V(110) on Mo2C(101) (ζ-Fe2N structure) / r2SCAN+rVV10 / interfacial separation 1.55 Å
Sn(100) on YAlO3(010) (orthorhombic perovskite structure) / r2SCAN+rVV10 / interfacial separation 2.86 Å
Pb(111)/SnO(001) / r2SCAN+rVV10 / interfacial separation 3.50 Å
Au(001)/α-cristobalite-type SiO2(111) / r2SCAN+rVV10 / interfacial separation 2.81 Å
Cu(111)/quartz-type SiO2(0001) / r2SCAN+rVV10 / interfacial separation 3.05 Å
Bi(0001) on CaF2(111) (fluorite structure) / r2SCAN+rVV10 / interfacial separation 2.98 Å
Ta(110)/quartz-type SiO2(0001) / r2SCAN+rVV10 / interfacial separation 3.42 Å
Cd(0001)/LiCl(001) / r2SCAN+rVV10 / interfacial separation 3.45 Å
Cd(0001) on LiTaO3(11−20) (lithium niobate structure) / r2SCAN+rVV10 / interfacial separation 2.24 Å
Bi(0001) on K-ended KMgF3(001) (cubic perovskite structure) / r2SCAN+rVV10 / interfacial separation 3.43 Å
Ca(111)/quartz-type SiO2(0001) / r2SCAN+rVV10 / interfacial separation 3.87 Å
Tl(0001) on BeO(10−10) (wurtzite structure) / r2SCAN+rVV10 / interfacial separation 2.97 Å
Co(0001)/α-cristobalite-type SiO2(111) / r2SCAN+rVV10 / interfacial separation 2.54 Å
Cd(0001)/Sr-terminated SrMoO3(001) / r2SCAN+rVV10 / interfacial separation 3.07 Å
Pb(111) on NaCl(110) (rock salt structure) / r2SCAN+rVV10 / interfacial separation 3.20 Å
Os(0001)/LiAlO2(100) / r2SCAN+rVV10 / interfacial separation 2.08 Å